Co$_{2}$Pt$_{2}$NiAl$_{5}$ in #38, +1.2% axial strain in the [010] direction
functional: r2SCAN meta-GGA
net spin moment: 0.17 μ_B/atom